Calculated properties

formula, space group, case, method, remark, result
monoclinic SSe7Sn4, "Cm, No. 8", -, PET-OMat-S+D3(BJ) (machine-learned potential), -, bulk elastic modulus 36 GPa
trigonal Au4Ga3Sn3, "P3m1, No. 156", "substitutional Cd impurity at the Ga site (Cd_Ga) (site 1 of 3), Cd doping level: 16.7%", r²SCAN+SOC, -, D(E) averaged from about 0.4 eV below to about 0.4 eV above E_F 0.329 states/eV per atom
tetragonal Ga2ScZn2, "I4/mmm, No. 139", -, DFT-HSE06, -, D(E) averaged from about 0.4 eV below to about 0.4 eV above E_F 0.200 states/eV per atom
A15 NiV3, -, "substitutional Ti impurity at the Ni site (Ti_Ni), 1-in-8 replacement", OFR2, doubtful: it includes the strain energy of another functional's geometry, substitution energy E_sub 1.01 eV
rhombohedral C7Hf6Nb, "R-3m, No. 166", "neutral N at an interstitial site (N_i), relative to the pure elements, supercell of 42 atoms", DFT-HSE06, doubtful: it includes the strain energy of another functional's geometry, formation enthalpy 3.33 eV
rhombohedral AuCs3Rb2Sb2, "R-3m, No. 166", -, PET-OMAD-S (machine-learned potential), -, bulk elastic modulus 15 GPa
(010) monoclinic AuIn3Sr2 surface, "Cm, No. 8", 7.3 Å thin film, DFT-r2SCAN, -, surface energy per unit area 0.77 J m-2
Rb2LiCrBr6, P-3m1, "(10-10) surface, 6.3 Å film", DFT (LDA), -, ionization potential (IP) 5.19 eV
monoclinic CdHgMg2Se4, "Cm, No. 8", -, GLLB-SC, -, electron effective mass 0.17 m_e
(001) tetragonal BaIn6Ir4 surface, "I-42m, No. 121", 9.9 Å thin film, DFT-HSE06, -, theoretical band-gap energy 0.00 eV
Sc8Ta, I4/mmm, "(001) surface, 6.7 Å film", SOGGA, doubtful: it includes the strain energy of another functional's geometry, surface energy per unit area 1.37 J m-2
tetragonal AlGaLi2Te4, "I-4, No. 82", -, PET-MAD-S 1.6 (machine-learned potential), -, bulk elastic modulus 28 GPa
monoclinic AsCuO4Tl2, "P21, No. 4", "neutral vacancy on the Tl sublattice (V_Tl) (3-fold site), 32-atom supercell", DFT-PBEsol, -, mean radial displacement of the defect's first coordination shell (positive outward) 0.249 angstrom; largest atomic shift in the host crystal 0.499 angstrom
tetragonal BiGe5La8, "I-4, No. 82", "neutral vacancy on the Ge sublattice (V_Ge) (site 1 of 2), relative to the pure elements, supercell of 28 atoms", DFT-PBEsol, -, formation enthalpy 2.67 eV
(010) monoclinic C3Mg2 surface, "C2/m, No. 12", 7.0 Å thin film, DFT-PBEsol, -, electron affinity 2.63 eV
tetragonal CdS4SeZn4, "I-4, No. 82", -, DFT-HSE06, -, theoretical band-gap energy 2.78 eV
(100) tetragonal Mg2Rh2Sr surface, "P4/mbm, No. 127", 11.6 Å thin film, WC, -, D(E) averaged from about 0.2 eV below to about 0.2 eV above E_F 0.622 states/eV per atom
cubic Cl6Cs2MnTl, "Fm-3m, No. 225", "neutral vacancy on the Mn sublattice (V_Mn), relative to the pure elements, supercell of 40 atoms", DFT-PBEsol, -, formation enthalpy 3.30 eV
CaMgZn2Al, I-4m2, "(100) surface, 6.3 Å film", DFT (LDA), -, vacuum work function 3.61 eV
NbRh, P4/mmm, "(101) surface, 4.6 Å film", HSE12s+SOC, "doubtful: the cells may differ in a second way, such as a distortion that only some of them made, so their differences needn't come from the stated change", D(E) averaged from about 0.2 eV below to about 0.2 eV above E_F 1.016 states/eV per atom
tetragonal Au3Mg5, "I4/mcm, No. 140", -, DFT-HSE06, doubtful: it includes the strain energy of another functional's geometry, ΔE_f -0.52 eV/atom
Fe2MnNi2Pd, -, "thin (110)-oriented layer, film thickness ~7 Å, plane indexed on the ordered lattice, Co replacing the outermost Mn atoms", DFT-HSE06, -, D(E) averaged from about 0.2 eV below to about 0.2 eV above E_F 0.271 states/eV per atom; spin polarization around the Fermi energy -27.35 %; maximum spin magnetic moment on a single atom 3.796 Bohr magnetons
(100) monoclinic O4Sc4Se4Ti surface, "C2/m, No. 12", 13.1 Å thin film, HSE12s, doubtful: it includes the strain energy of another functional's geometry, surface energy per unit area 0.94 J m-2
(100) tetragonal CaFeNP surface, "P4/nmm, No. 129", 3.6 Å thin film, DFT-PBEsol, -, surface energy per unit area 1.81 J m-2
SnSi3, P-4m2, "neutral Sn interstitial, 32-atom cell", DFT (LDA), -, theoretical gap between the highest occupied and lowest unoccupied levels 0.000 eV
monoclinic Cs4Se5Te, "Cm, No. 8", -, HSE06@PBE, -, theoretical band-gap energy 1.56 eV
WRh7, Fm-3m, -, HSE03, -, D(E) averaged from about 0.4 eV below to about 0.4 eV above E_F 0.747 states/eV per atom
WSnS4, Cm, "sheet, 1 layer", DFT (LDA), -, D(E) averaged from about 0.2 eV below to about 0.2 eV above E_F 0.372 states/eV per atom
tetragonal N2ScZr, "P4/mmm, No. 123", -, r²SCAN+SOC, -, D(E) averaged from about 0.2 eV below to about 0.2 eV above E_F 0.220 states/eV per atom; ⟨v_F⟩ 8.970 10⁵ m/s
MgZr3Sc3Sn, Pm, -, SCAN+rVV10, -, cell volume per atom 22.5 Å^3/atom
ZrSSe, Pmn21, "sheet, 3 layers", rVV10, -, electron effective mass 0.73 m_e
orthorhombic Al4GeO10Si, "Amm2, No. 38", "neutral vacancy on the O sublattice (V_O) (site 1 of 6), 48-atom supercell", GW (G0W0 from r²SCAN), -, theoretical largest energy gap near the Fermi level 5.109 eV; theoretical gap between the highest occupied and lowest unoccupied levels 5.109 eV